First-principles data

Task: estimate the PET-OMAD-S (machine-learned potential) result for orthorhombic Bi1 Pt1 Te1 (space group Pmn2₁) (remark: without LO-TO splitting).
Answer: ω_max(Γ) 160 cm^-1

Q: What does DFT (PBEsol) give for monoclinic Gd2 La2 N3 O1 (space group Pm)?
A: The atomic volume is 16.1 Å³/atom.

Q: What does rVV10 give for trigonal Se6 Ta1 Ti1 Zr1 (space group P3m1) (remark: without LO-TO splitting)?
A: The ω_max(Γ) is 278 cm^-1.

Q: What does SevenNet-0+D3(BJ) (machine-learned potential) give for monoclinic Ba1 Ga2 O4 (space group P2₁)?
A: The isotropic shear modulus μ (Hill approximation) is 31.80 GPa, the Hill-averaged Young's modulus is 83.08 GPa, the Poisson's ratio from the Hill-averaged bulk and shear moduli is 0.306, the aggregate compressional wave velocity VP is 4.746 km s⁻¹, the polycrystalline shear wave velocity is 2.509 km s⁻¹ and the elastic-constant Debye temperature TD is 331.4 K.

Q: What does BEEF-vdW give for rhombohedral Se2 Zr1 (space group R3̄m)?
A: The lowest optical-branch frequency at the BZ center (negative for an imaginary mode) is 89.10 cm^-1.

Task: estimate the HISS result for tetragonal Ba1 S1 Se2 (space group P4̄2₁m).
Answer: me* 0.47 m₀

Q: What does HISS give for rhombohedral Mg1 O6 Sc2 Zr1 (space group R3)?
A: The calculated min. direct gap is 7.090 eV.

Q: What does DFT (PBEsol) give for tetragonal Ca1 Si3 Zn1 (space group I4mm)?
A: The atomic volume is 18.0 Å³/atom.